Formula; Symmetry; System; Method; Remark; Result
CdHgC4N4S4; I-4; -; DFT (PBEsol); -; static k value 5.8
tetragonal InB3As4; P-4m2, #115; -; BEEF-vdW; -; heat of formation 0.17 eV atom⁻¹
orthorhombic NiIrW2; Pmm2, #25; +3% uniaxial strain along [100], other dimensions held; PET-OMat-S (machine-learned potential); -; minimum optical phonon frequency ω_min at the Γ point (imaginary modes negative) 71.91 cm^-1
H2As2ZrO6; P-3; -; r2SCAN+D3(BJ); doubtful; lattice parameter c 5.600 Å
Co4Ni2Pt3; C2/m; -; DFT (PBEsol); -; average volume per atom 12.3 Å³/atom
CrB-type CaSi; -; -3% uniaxial strain along [100], other dimensions held; DFT (r2SCAN); -; "minimum optical phonon frequency ω_min at the Γ point (imaginary modes negative) 164.2 cm^-1; total EPC strength λ 0.238; mean free path of electrons at 300 K 10.46 nm"
rhombohedral RhAg2RbF6; R-3, #148; -0.8% biaxial strain in the (11-20) plane; DFT (r2SCAN); without LO-TO splitting; highest optical phonon frequency at Γ 519 cm^-1
orthorhombic AgLiAu6; Cmmm, #65; -1.5% uniaxial strain along [010]; DFT (PBEsol); without LO-TO splitting; highest optical phonon frequency at Γ 299 cm^-1